rev-vdW-DF2//r2SCAN+rVV10 run on a-Si₃N₄ surface bearing 4.3 NH₂ groups and 4.3 NH groups per nm², reaction N-H* + MoO2Cl2 → N-MoO2Cl* + HCl at a full inhibitor layer of HCOOH (bound by HCOOH + NH2* → CHO2* + NH3; 4.3 per nm²), surface cell area 1.16 nm² (remark: not checked against measurements; an unconfirmed saddle; its edge-sharing tetrahedra may be unusually reactive; one patch of a glass that a learned potential made; the slab has a lower form) finished: transition-state energy (relative to the separated reactants) = 0.35 eV, activation barrier (from the adsorbed state) = 1.10 eV
rev-vdW-DF2 on r2SCAN+rVV10 geometries run on a-SiOC (9 at.% C, H-free, Si₄₂C₁₀O₆₄ supercell), reaction Si-C + HF → Si-F + H-C of one molecule with one Si-C bond, at one 1.98 Å bond picked for a low product, with the attacked Si bonded to 3 O and 1 C, and the leaving C to 4 Si at angles of 108°, 108° and 120° to the bond (remark: barely checked against measurements; the glass is a bond-switching model; probably about 0.2 eV too low, to judge by coupled cluster on molecules) finished: transition-state energy (relative to the free gas and the empty glass) = 1.59 eV, activation barrier (from the molecule's lowest state beside the bond) = 2.12 eV